[DFT (r2SCAN)] MgAl2O4 spinel (Fd-3m), Si on O's site (remark: this charge state isn't settled): dNN(Si–Mg) at q = 0 = 2.35 angstrom, Si dopant offset from the lattice site at q = 0 = 0.59 angstrom, dNN(Si–Al) at q = -1 = 2.28 angstrom, Si dopant offset from the lattice site at q = -1 = 0.53 angstrom, dNN(Si–Al) at q = -2 = 2.23 angstrom, Si dopant offset from the lattice site at q = -2 = 0.46 angstrom